Computed values

Within hybrid DFT (HSE06), Pca2_1 Hf0.5Zr0.5O2:(La,Ga) with 3.12% La and 3.12% Ga on the cation sublattice and 1.56% charge-compensating V_O on the O sublattice (unstressed, one Hf15Zr15LaGaO63 special quasi-random structure, single-domain, long axis labelled 1, positive 3 along the polarization relative to the fluorite parent phase) (remark: not checked against measurements) is found to have an elastic constant C11 of 346 GPa, an elastic constant C22 of 369 GPa, an elastic constant C33 of 371 GPa, an elastic constant C23 of 117 GPa, an elastic constant C13 of 98 GPa and an elastic constant C12 of 129 GPa.
A Ta atom (bonded to 5 Cl, and to O of the surface) of intact adsorbed TaCl5 on am-Al2O3 with a surface OH concentration of 7.2 per nm² (adsorbate coverage of 0.90 per nm²) was studied in HSE06 ΔSCF on r2SCAN+rVV10 geometries (remark: not checked against measurements; one small patch, and a learned potential made the glass; the surface is metastable, as it has a lower form; a bond of the surface opens; less sure for a transition metal in a compound), where its core-level Ta 4f7/2 binding-energy shift (relative to Ta bonded to 5 Cl in gaseous TaCl5) equals -2.59 eV.
A Zn atom (bonded to 4 O; 3.26 Å from the defect) at interstitial H (charge -1; as a hydroxyl; nearest metals Zn at 2.4 Å, Zn at 2.5 Å, In at 2.7 Å, Zn at 2.9 Å and Zn at 3.3 Å) in amorphous In-Ga-Zn oxide (In:Ga:Zn = 5:1:6) was studied in HSE06 on r2SCAN geometries (remark: such values missed their lab check; a learned potential made the glass; it may ionize in a larger cell; metals trap two of the electrons, and in HSE06 such forms are almost never as stable as charge +1), where its quadrupole coupling C_Q of ⁶⁷Zn equals -24.2 MHz.
Within detailed balance with unit sticking on RPBE//rev-vdW-DF2, Al(C2H5)F2(ads) on Al3Ti(110) with Al termination (remark: the same calculation in rev-vdW-DF2 missed its lab check on binding energies) is found to have a log10 of the desorption rate constant in s⁻¹ (200 °C) of 6.4, a log10 of the desorption rate constant in s⁻¹ (300 °C) of 8.4 and a log10 of the desorption rate constant in s⁻¹ (400 °C) of 9.7.
One CO2 molecule in reduced-density amorphous SiO2 (diffusion bottleneck in a single cell, Si12O12 ring, centred 2.91 Å from the closest atom of the pristine glass, closest O···O contact 2.93 Å) was studied in transition-state theory on r2SCAN+rVV10 (remark: not checked against measurements; the glass is a bond-switching model; one of the path's saddles is unconfirmed, so the barrier may be too low; the top is approximate, as no saddle converged; uncertain by an order of magnitude or more; a real film may be far more permeable), where its log10 of the permeability in mol/(m s Pa) (that cell's, dilute gas, 200 °C) equals -11.4, its log10 of the permeability in mol/(m s Pa) (that cell's, dilute gas, 400 °C) equals -12.2 and its log10 of the permeability in mol/(m s Pa) (that cell's, dilute gas, 900 °C) equals -12.8.
Within scalar-relativistic r2SCAN, an isolated pair of neutral Cl and W atoms (lowest electronic state found, relative to the separate atoms) (remark: not checked against measurements) is found to have an interaction energy (0.3 Å apart) of 7337.4 eV, an interaction energy (0.35 Å apart) of 4903.8 eV, an interaction energy (0.4 Å apart) of 3392.5 eV, an interaction energy (0.45 Å apart) of 2388.3 eV, an interaction energy (0.5 Å apart) of 1711.5 eV and an interaction energy (0.6 Å apart) of 939.0 eV.
A vanadium-for-Zn substitution in wurtzite zinc monoxide (1×10²⁰ cm⁻³ of defects in the +3 charge state, neglecting phonon-carrier scattering) was studied in r2SCAN + T-matrix and Boltzmann transport (remark: this method missed its lab check on dopants that give free carriers; the defect's scattering is probably a little low; the longest shear waves are probably too slow), where its mean phonon-defect scattering rate from the force-constant change alone (0.5 THz) equals 0.095 ns⁻¹ and its mean phonon-defect scattering rate from the force-constant change alone (1 THz) equals 0.95 ns⁻¹.
Within hybrid DFT (HSE06), Zn substitutional at the Mo site of freestanding single-layer 2H-MoS2 (remark: the spin is unsure; may be a broken-symmetry spin state; such sites, shapes and spins missed their lab check) is found to have a net spin moment (charge -2) of 0.0 μB.
Within r2SCAN+rVV10, Co-substituted m-phase ZrO2 (P21/c) with a Co cation fraction of 3.12% and a compensating O-vacancy fraction of 1.56% (0 GPa, Zr31CoO63 quasirandom supercell, single configuration) is found to have a mean Bader charge of Co of 1.36 e, a mean Bader charge of Zr of 2.68 e and a mean Bader charge of O of -1.34 e.
gaseous Ru(C2H4)⁻ (doublet, anion of: (ethylene)ruthenium) was studied in ωB97X-D3(BJ), where its zero-point energy equals 1.405 eV, its lowest harmonic wavenumber equals 474 cm-1 and its highest harmonic wavenumber equals 3121 cm-1.
Within ωB97M-V/SMD//B3LYP-D4 with no outer waters, the displacement of one H2O from [Ni(H2O)6]²⁺(aq) by CHN4⁻(aq) to form [Ni(CHN4)(H2O)5]⁺(aq) (ligand, in any protonation state: tetrazolate) (remark: this method missed its lab check; the method's mean absolute error on like measurements is 8.1 log units) is found to have a log10 of the binding constant at 25 °C of 7.1 and a standard Gibbs energy of reaction at 25 °C of -40.4 kJ/mol.
Within r2SCAN+rVV10 + transition-state theory with a kT/h prefactor, an O vacancy near the interface of monoclinic HfO2(001) on amorphous SiO2 (2.2 Å into the amorphous SiO2 from interface 1, total charge 0, reaction: Si-Si + H2O → Si-OH + H-Si) (remark: one path at one site in one model; a route with other bond changes is lower; an end point may not be fully relaxed; may include a change elsewhere in the stack; not checked against measurements) is found to have a log10 of the zero-point-corrected forward rate per second (at 125 °C) of -4.5, a log10 of the zero-point-corrected forward rate per second (at 400 °C) of 2.9, a log10 of the zero-point-corrected reverse rate per second (at 125 °C) of -18.8 and a log10 of the zero-point-corrected reverse rate per second (at 400 °C) of -5.6.
a three-Ga-backed N dangling-bond trap near Si3N4 on polar-face GaN (0.9 Å into the GaN from interface 2, the N face, (000-1), of GaN against Si3N4, total charge 0, reaction: N• + H2 → N-H + H) was studied in HSE06 + transition-state theory with a kT/h prefactor (remark: one path at one site in one model; the released atom ends up bonded, not free; not checked against measurements), where its log10 of the zero-point-corrected reverse rate per second (at 125 °C) equals -0.4 and its log10 of the zero-point-corrected reverse rate per second (at 400 °C) equals 5.3.
the process e⁻ + CoH(CO)2 → CoH(CO)⁻ + CO (DEA, gas phase) was studied in PBE0-D3(BJ)//ωB97X-D3(BJ) (remark: not checked against measurements; the double hybrid and the other functionals disagree), where its thermochemical threshold energy at 0 K equals -0.07 eV.
Within rev-vdW-DF2//r2SCAN+rVV10, the reaction OH* → O* + H* (decomposition of an adsorbed fragment; the group's H moves to a surface Si atom that is two bonds from its site, and its O atom bonds to a surface Si atom that is bonded to its site) at the two atoms of one dimer (Si-OH and Si-H) on otherwise bare Si(001)-(2×1) (2.36 nm² surface cell) (remark: not checked against measurements) is found to have a reaction energy of 0.13 eV and a reaction energy (to the product, at the best site found) of -0.65 eV.
An In atom (bonded to 6 O; 2.77 Å from the defect) at interstitial H (charge +1; as a hydroxyl; nearest metals Zn at 2.4 Å, In at 2.6 Å, In at 2.7 Å, In at 2.8 Å and In at 2.8 Å) in amorphous phase of InGaZnO4 (3 K/ps quench) was studied in DFT (r2SCAN) (remark: such values missed their lab check, which had only other elements; a learned potential made the glass), where its quadrupole coupling C_Q of ¹¹⁵In equals -204 MHz and its field-gradient asymmetry η equals 0.24.
Within r2SCAN+rVV10, the reaction Zr(NMe2)4 → C8H23N4Zr* + H* (by C-H scission; Zr(NMe2)4 = tetrakis(dimethylamido)zirconium) at a full inhibitor layer of acetic acid (bound by AcOH → C2H3O2* + ½ H2; 7.4 per nm²) on clean (110) facet of W (1.48 nm² supercell) (remark: not checked against measurements; the inhibitors move aside, over an unknown barrier) is found to have a transition-state energy (relative to the separated reactants) of 1.99 eV, an activation barrier (from the adsorbed state) of 2.60 eV, a shift of the transition-state energy by the inhibitor (inhibited less uninhibited surface, each at its best site) of 5.77 eV and a reaction energy (from the separated reactants to the adsorbed products) of 0.85 eV.
The reaction Ru(dmbd)(CO)3 → C9H9O3Ru* + H* (dissociative adsorption; dmbd = 2,3-dimethylbutadiene) on Ru(0001), with a quarter layer of O in hcp hollows (2×2) (1.01 nm² cell) was studied in r2SCAN+rVV10 (remark: this method missed its lab check on barriers; a higher saddle may lie on the way), where its activation barrier (from the adsorbed state) equals 1.88 eV, its transition-state energy (relative to the separated reactants) equals -1.85 eV and its reverse barrier equals 0.28 eV.
Within DD-r2SCAN, C on O's site next to C on O's site in monoclinic HfO2 in P21/c (in its lowest form at each charge) (remark: its two charges lie on unlike sites or axes; not checked against measurements) is found to have a transition level above valence band (+1/0) of 4.25 eV, a pressure coefficient of the transition level's height above the valence band (+1/0) of 41 meV/GPa and a pressure coefficient of the transition level's depth below the conduction band (+1/0) of -33 meV/GPa.
Within DFT (PBEsol), polar orthorhombic (Pca21) ZrO2 with In on 3.12% of the cation sites and Nb on 3.12% of the cation sites (stress-free, one quasi-random Zr30InNbO64 cell, uniform polarization reversal with the polar and spacer layers swapping roles) (remark: the same calculation in r2SCAN+rVV10 missed its lab check; another path to the same state is lower; real films switch at far lower fields) is found to have an intrinsic coercive field from the path's steepest slope (forward) of 14.6 MV/cm and an intrinsic coercive field from the path's steepest slope (backward) of 14.3 MV/cm.
gaseous Hf(OMe)3 (name: trimethoxohafnium) was studied in ωB97M-V without VV10//ωB97X-D3(BJ), where its dipole moment equals 0.01 D.
loss of neutral OH on electron ionization of gas-phase S(OH) to leave S⁺ and 2 free electrons was studied in B2GP-PLYP-D3(BJ)//ωB97X-D3(BJ) (remark: not checked against measurements), where its thermochemical threshold energy at 0 K equals 13.45 eV.
Within r2SCAN-D4//ωB97X-D3(BJ), the gas-phase dissociative electron attachment e⁻ + Ta(OEt)2 → Ta(OEt) + OEt⁻ (remark: not checked against measurements; a ground state's spin is unsure) is found to have a thermochemical threshold energy at 0 K of 4.00 eV.
Within PBE0-D3(BJ)//ωB97X-D3(BJ), the gas-phase electron-impact dissociative ionization SnCl2Br2 + e⁻ → Br⁺ + SnCl2Br + 2e⁻ (remark: not checked against measurements) is found to have a thermochemical threshold energy at 0 K of 14.70 eV.